We ran PBEsol on HSE06 geometries on Ag incorporated on the Ga sublattice (Ag_Ga) in monoclinic Ga₂O₃ (charge 0, spin 1, on the Ga site with 6 O at a mean 2.00 Å, about Cs symmetry, nucleus: Ga with 6 O at 1.93 to 2.06 Å, 3.08 Å from the atom with the most spin, mean of 2 alike) and found that its quadrupole coupling eQVzz/h of ⁶⁹Ga is -5.07 MHz and its net spin on the atom (in its Voronoi cell) is 0.000 electrons. When As incorporated on the N sublattice neighboring Fe incorporated on the Ga sublattice (As_N–Fe_Ga) in GaN (charge 0, spin 5/2, about C3v symmetry, nucleus: Ga with 3 N at 1.93 to 1.94 Å and 1 As at 2.27 Å, 3.8 Å from the atom with the most spin, mean of 3 alike) is calculated with DFT-HSE06, the quadrupole coupling eQVzz/h of ⁶⁹Ga is 5.46 MHz, the field-gradient asymmetry η is 0.32, the net spin on the atom (in its Voronoi cell) is 0.023 electrons, the net s spin on the atom (in its PAW sphere) is 0.002 electrons, the net p spin on the atom (in its PAW sphere) is 0.008 electrons and the net d spin on the atom (in its PAW sphere) is 0.004 electrons. When W incorporated on the In sublattice neighboring antisite Zn on the Ga sublattice (W_In–Zn_Ga) in InGaZnO₄ (space group P2/m, No. 10) (Ga and Zn ordered in rows, charge 0, spin 1, on the In site with 6 O at a mean 2.19 Å, about Cs symmetry, nucleus: Ga with 5 O at 1.86 to 2.16 Å, 3.6 Å from the atom with the most spin) is calculated with PBEsol on HSE06 geometries (remark: sensitive to the k-mesh), the quadrupole coupling eQVzz/h of ⁶⁹Ga is 13.7 MHz and the net spin on the atom (in its Voronoi cell) is 0.001 electrons. We ran DFT-HSE06 on Cl incorporated on the O sublattice neighboring Ga incorporated on the Al sublattice (Cl_O–Ga_Al) in alpha-Al₂O₃ (charge +2, spin 1/2, about C1 symmetry, nucleus: Ga with 4 O at 1.80 to 2.11 Å and 1 Cl at 2.33 Å, part of the defect, 2.63 Å from the atom with the most spin) and found that its quadrupole coupling eQVzz/h of ⁶⁹Ga is 47.2 MHz, its field-gradient asymmetry η is 0.58, its net spin on the atom (in its Voronoi cell) is 0.000 electrons, its net s spin on the atom (in its PAW sphere) is -0.001 electrons, its net p spin on the atom (in its PAW sphere) is -0.002 electrons and its net d spin on the atom (in its PAW sphere) is 0.002 electrons. When Ga incorporated on the Mg sublattice neighboring Sc incorporated on the Mg sublattice (Ga_Mg–Sc_Mg) in MgO (charge -1, spin 1/2, about C2v symmetry, nucleus: Ga with 6 O at 2.19 to 2.44 Å, part of the defect, 2.71 Å from the atom with the most spin) is calculated with DD-PBE0 on HSE06 geometries, the quadrupole coupling eQVzz/h of ⁶⁹Ga is -13.8 MHz and the net spin on the atom (in its Voronoi cell) is 0.031 electrons. When Ga on Si's site next to Si on C's site in 4H-SiC (space group P63mc) (4H polytype, charge 0, spin 1/2, on the hexagonal site of Si and the quasi-cubic site of C, about Cs symmetry, nucleus: Ga with 3 C at 1.95 to 1.96 Å and 1 Si at 2.29 Å, part of the defect, 2.29 Å from the atom with the most spin) is calculated with DFT-HSE06, the quadrupole coupling eQVzz/h of ⁶⁹Ga is 51.0 MHz, the field-gradient asymmetry η is 0.05, the net spin on the atom (in its Voronoi cell) is 0.159 electrons, the net p spin on the atom (in its PAW sphere) is 0.114 electrons and the net d spin on the atom (in its PAW sphere) is 0.020 electrons.